First-principles data

Within rev-vdW-DF2//r²SCAN+rVV10, Hf(OMe)4 adsorbed on amorphous SiO2 with 4.1 F per nm² (coverage 0.69 per nm², reacted: split into HfC3H9O3 (on O) and CH3O (on Si), 1 Hf-O bond opened) (remark: not checked against measurements; one small patch, and a learned potential made the glass; counts from the monomer, though the vapour can be largely dimers; the surface is metastable, as it has a lower form; other products may be lower) is found to have a reactive adsorption energy relative to the gas-phase molecule (negative = exothermic) of -1.29 eV.
Within r²SCAN+rVV10, GaMe3 adsorbed on Si(100)-(2×1), with one F on each dimer atom (coverage 0.85 per nm², reacted: split into GaC2H6 (on Si) and CH3 (on Si), 1 Ga-C bond opened) (remark: not checked against measurements; other products may be lower) is found to have a reactive adsorption energy relative to the gas-phase molecule (negative = exothermic) of -1.22 eV.